formula & symmetry & case & functional & remark & result \\
\hline
rhombohedral Ca$_3$SiO$_5$ & No. 160 & O-site N (N$_{\mathrm{O}}$), site 9b at 0.12 0.88 0.46 & r2SCAN with HSE06 band edges & The perfect crystal gains by a distortion that a defect or a carrier set off in another calculation, so it is probably unstable at 0 K, and these numbers are for the undistorted form & number of unpaired spins in charge state +2 1; number of unpaired spins in charge state +1 0.00; number of unpaired spins in charge state 0 1; number of unpaired spins in charge state -1 0.00 \\
La$_x$Y$_{1-x}$VO$_3$ (x = 0.25) & No. 14 & random alloy & r2SCAN+U & - & E$_{form}$ -3.27 eV/atom \\
CdGa4Sb4Se & R3m & Sb on Se's site & r2SCAN+rVV10 with HSE06 band edges & - & (0/-1) level relative to the valence band maximum 0.03 eV; (0/-1) level's depth below the conduction band minimum 0.77 eV \\
(20$\bar{1}$)-oriented Hf$_2$Nb$_2$C$_3$ surface & No. 12 & Hf-terminated, with C beneath & r2SCAN meta-GGA & - & mean in-plane tensile surface stress -1.2 N/m \\
TbCrTeO6 & P-31c & (10-10) surface, ending in Cr (out of CrTe) over half a plane of O, half a plane of O, Te (out of CrTe) and Tb2O4 & r2SCAN+U & 4f moments left out & atom-projected moment m of the Cr atoms closest to the surface 2.29 Bohr magnetons \\
distorted-rutile NbO$_2$ & No. 88 & O-site F (F$_{\mathrm{O}}$), site 16f at 0.12 0.02 0.75 & HSE06 hybrid DFT & The perfect crystal gains by a distortion that a defect or a carrier set off in another calculation, so it is probably unstable at 0 K, and these numbers are for the undistorted form & (+1/0) level relative to the valence band maximum 1.10 eV; (+1/0) level's depth below the conduction band minimum 0.39 eV \\
(111)-oriented Cu$_2$ZrIn surface & No. 225 & In-terminated, with Cu beneath & r2SCAN meta-GGA & - & vacuum work function 4.42 eV \\
B-Ta2O5 & C2/c & interstitial W & HSE06 hybrid DFT & further charges may be stable & (+6/+5) level relative to the valence band maximum 2.40 eV; (+6/+5) level's depth below the conduction band minimum 2.30 eV; (+5/+4) level relative to the valence band maximum 2.84 eV; (+5/+4) level's depth below the conduction band minimum 1.86 eV; (+4/+2) level relative to the valence band maximum 3.12 eV; (+4/+2) level's depth below the conduction band minimum 1.58 eV \\
(110)-oriented Heusler Ru$_2$TiSi surface & - & Ru$_2$TiSi-terminated, with Ru$_2$TiSi beneath & r2SCAN meta-GGA & - & change in distance of the outermost Ru atoms from the slab midplane on relaxation -0.10 Å; change in distance of the outermost Ti atoms from the slab midplane on relaxation 0.05 Å; change in distance of the outermost Si atoms from the slab midplane on relaxation -0.02 Å \\
CrP2O7 & P21 & neutral Cr vacancy, Cr-rich & r2SCAN+U & - & energy of formation 11.91 eV \\
rock-salt SrSe & Fm-3m & Se vacancy & HSE06 hybrid DFT & further charges may be stable & (+2/+1) level relative to the valence band maximum 1.37 eV; (+2/+1) level's depth below the conduction band minimum 1.69 eV; (+1/0) level relative to the valence band maximum 2.52 eV; (+1/0) level's depth below the conduction band minimum 0.54 eV \\
NbS4 & C2/c & P on S's site, site 8f at 0.25 0.44 0.56 & HSE06 hybrid DFT & - & (0/-1) level relative to the valence band maximum 0.71 eV; (0/-1) level's depth below the conduction band minimum 0.90 eV \\
PtAsP & P213 & (110) surface, ending in As over Pt2AsP & r2SCAN meta-GGA & - & surface energy per unit area 1.68 J m-2 \\
Na$_2$MnP$_2$O$_7$ & No. 2 & - & r2SCAN+U & - & atomic volume 12.1 Å³/atom \\
antifluorite K2PtCl6 & Fm-3m & interstitial Pt & r2SCAN+rVV10 with HSE06 band edges & further charges may be stable & full width at half maximum of the emission band at 300 K for electron capture at charge +2 0.40 eV \\
(100)-oriented Zr$_2$CoP surface & No. 11 & P-terminated, with Zr beneath & r2SCAN meta-GGA & - & change in distance of the outermost P atoms from the slab midplane on relaxation -0.14 Å \\
(10$\bar{1}$0)-oriented Ho$_5$Sb$_3$ surface & No. 193 & Sb-terminated, with Ho beneath & r2SCAN+rVV10 & - & surface energy per unit area 1.15 J m-2 \\
ZnO & No. 186 & Zn self-interstitial (Zn$_{\mathrm{i}}$) & r2SCAN with HSE06 band edges & further charges may be stable & (+2/+1) level relative to the valence band maximum 2.31 eV; (+2/+1) level's depth below the conduction band minimum 0.13 eV; (+1/0) level relative to the valence band maximum 2.41 eV; (+1/0) level's depth below the conduction band minimum 0.03 eV \\
PtSi$_3$P$_2$ & No. 1 & - & r2SCAN with HSE06 band edges & - & p-type limit of E$_F$ − E$_V$ 0.28 eV; depth of the n-type pinning level below E$_C$ -0.39 eV \\
LaMg3 & Fm-3m & neutral Mg vacancy, site 8c at 0.25 0.25 0.25, Mg-rich & r2SCAN meta-GGA & - & energy of formation 0.96 eV \\
(001)-oriented BaW$_2$TeO$_9$ surface & No. 4 & O-terminated, with Te beneath, from the bulk band edges & HSE06 hybrid DFT & - & electron affinity χ 4.11 eV \\
Sc2(CN2)3 & R-3c & interstitial Sc & HSE06 hybrid DFT & - & (+3/+2) level relative to the valence band maximum 2.85 eV; (+3/+2) level's depth below the conduction band minimum 1.81 eV; (+2/+1) level relative to the valence band maximum 2.93 eV; (+2/+1) level's depth below the conduction band minimum 1.74 eV; (+1/-1) level relative to the valence band maximum 3.91 eV; (+1/-1) level's depth below the conduction band minimum 0.76 eV \\
CsKZrS$_3$ & No. 15 & Cs-site Ba (Ba$_{\mathrm{Cs}}$), in the growth that favours it most & r2SCAN+rVV10 with HSE06 band edges & further charges may be stable & formation energy in the +1 charge state with the Fermi level at the valence band maximum -1.55 eV; formation energy in the 0 charge state with the Fermi level at the valence band maximum 0.70 eV \\
β-Li$_3$PO$_4$ & No. 31 & Li-site Cu (Cu$_{\mathrm{Li}}$), site 2a at 0 0.16 0, in the growth that favours it most & r2SCAN with HSE06 band edges & further charges may be stable & formation energy in the +2 charge state with the Fermi level at the valence band maximum -2.27 eV; formation energy in the +1 charge state with the Fermi level at the valence band maximum -2.13 eV; formation energy in the 0 charge state with the Fermi level at the valence band maximum 0.45 eV; formation energy in the -1 charge state with the Fermi level at the valence band maximum 7.84 eV; formation energy in the -2 charge state with the Fermi level at the valence band maximum 15.08 eV \\